{"formula": "the reaction MoF4* → MoF3* + F* on Si-terminated Mo3Si(110) precovered with 17.7 Si per nm²", "case": "1.35 nm² cell", "xc": "optB88-vdW//rev-vdW-DF2", "remark": "the same calculation in rev-vdW-DF2 missed its lab check on clean surfaces' barriers; an adsorbed state may be short-lived; the surface itself rearranges; the search may have missed a lower arrangement of the layer; no saddle, as the path falls straight to the products; the top lies below the separated reactants or products", "ΔE from the separately adsorbed products to the top of the proposed path [eV]": 1.09}
{"formula": "HfB2", "sg": "P6/mmm, #191", "case": "bismuth dopant on a boron site, chemical-potential range limited by precipitation of the pure elements or by vacancies forming spontaneously, without other compounds as competing phases", "xc": "PBEsol on r2SCAN geometries", "remark": "not checked against measurements; may not be converged with the cell's size", "solution energy of Bi under Hf-rich conditions, relative to bulk Bi [eV]": 9.74, "solution energy of Bi under B-rich conditions, relative to bulk Bi [eV]": 11.36}
{"formula": "indium gallium oxide (amorphous, 1 In per 2 Ga)", "case": "Ga atom (bonded to 4 O; to 5 O without the defect; 2.28 Å from the defect) at an O vacancy holding two H (charge +2; as one H on metal and a hydroxyl; the missing O was bonded to 3 Ga; nearest metals Ga at 1.8 Å, Ga at 2.3 Å, Ga at 2.7 Å, Ga at 3.0 Å and Ga at 3.0 Å)", "xc": "HSE06 on r2SCAN geometries", "remark": "such values missed their lab check; a learned potential made the glass", "gallium-71 quadrupolar coupling C_Q [MHz]": 25.5}
{"formula": "deposition of HfSi2(s) from HfF4(g) and 2 Si2H6(g), releasing 2 SiF2(g) and 6 H2(g)", "xc": "RPBE//rev-vdW-DF2", "remark": "this method missed its lab check, putting depositions too far uphill", "electronic energy change of the reaction, ΔE [eV]": 2.85, "Gibbs free energy change at 200 °C for gaseous reactants and products each at 1 bar [eV]": -0.06, "Gibbs free energy change at 300 °C for gaseous reactants and products each at 1 bar [eV]": -0.60, "Gibbs free energy change at 400 °C for gaseous reactants and products each at 1 bar [eV]": -1.15}
{"formula": "SnS2 monolayer supported on a polar α-In2Se3-like In2Te3 monolayer", "case": "2×2/√3×√3 stacking, 30° rotation, mismatch taken up by the polar layer, its dipole and fourfold-coordinated side facing SnS2", "xc": "optB86b-vdW", "remark": "not checked against measurements; rough, as the gap is nearly or fully closed", "electric potential of the vacuum above relative to the vacuum below [V]": 0.022}
{"formula": "α-cristobalite SiO2(101) surface with 4.9 single silanol groups per nm²", "case": "band of the twist of CH2 bonded to two C (mixed with the rock of CH3 bonded to C; one mode per cell) at the reacting site before the step O-Ru(EtCp)* + N2H4 → O-Ru(NHNH2)* + EtCpH (earlier: Ru(EtCp)(dmpd) binds at O-H and loses dmpd as Hdmpd; dmpd = 2,4-dimethylpentadienyl), in-plane cell area of 1.6 nm²", "xc": "GGA-PBEsol", "remark": "not checked against measurements; another conformer than in r2SCAN+rVV10; rough, from few k-points", "integrated IR absorption intensity per cell, summed over both in-plane polarisations [km/mol]": 3.4}
{"formula": "SiOₓ glass (x = 1.5, simulated as Si44O66)", "case": "one He atom, at one cell's bottleneck, in a ring of 8 Si and 7 O atoms, centred 1.93 Å from the nearest atom of the undisturbed glass, closest contact He to O 2.25 Å", "xc": "rev-vdW-DF2 on r2SCAN+rVV10 geometries", "remark": "not checked against measurements; the glass is a bond-switching model", "E_TS − E_gas for permeation (TS: highest point of the easiest path through the glass, gas: free-gas reference state) [eV]": 0.55, "migration energy E_m (deepest site to the peak of the lowest-barrier path across the glass) [eV]": 0.59}
{"formula": "isolated Rh adatom at the B-type step (triangular microfacet) on Pt(111)", "xc": "r2SCAN+rVV10", "remark": "functionals disagree on its spin; the slab's magnetism may be an artefact", "energy at the lower step edge relative to the terrace [eV]": -0.914}